Calculated properties

Calculations on In3AsTe3 (space group Cm) with DFT-HSE06 yield a calculated minimum vertical gap between the valence and conduction bands of 0.45 eV.
Calculations on Y12Tb3CaN16 (space group R3m) with DFT-r2SCAN (remark: 4f moments left out) yield a magnetic moment of 0.00 μB/atom.
Calculations on the (10-10) surface plane of Mo2Nb3Si3C (space group P63/mcm) with DFT-r2SCAN yield a surface energy of 2.36 J/m^2.
With DFT-r2SCAN, we obtain for hcp Ni (space group P63/mmc) a formation energy from the elements of 0.05 eV/atom.
Calculations on Nb3ScO6 (space group P63/mcm) with DFT-PBEsol yield a cell volume per atom of 11.7 A^3/atom.
Calculations on Sn2Ti6C (space group Fm-3m) with DFT-r2SCAN yield a magnetic moment of 0.00 μB/atom.
Calculations on In2SrO4 (space group Pnma) with DFT-r2SCAN yield a depth of the in-gap state of the self-trapped hole of 1.35 eV and a hole self-trapping energy of 0.47 eV.
Calculations on TiSmO2N (space group Pmc21) with DFT-r2SCAN yield a shear modulus of 107 GPa and a Young's modulus E of 272 GPa.
With DFT-r2SCAN, we obtain for FeBaSb2 (space group I4/mmm) a formation energy from the elements of -0.59 eV/atom.
Calculations on the (0001) surface plane of AgPd (space group R-3m) with DFT-r2SCAN yield a surface energy of 0.97 J/m^2.
Calculations on the (10-12) surface of Fe3Ni2Si3 (space group P63/mcm) with RPBE yield a RPBE adsorption energy of H of -0.40 eV, a RPBE E_ad(OH) of -0.71 eV and a RPBE adsorption energy of H relative to that of OH of 0.30 eV.
Calculations on Zr24AsO47 (space group P1) with DFT-r2SCAN yield a magnetic moment of 0.00 μB/atom.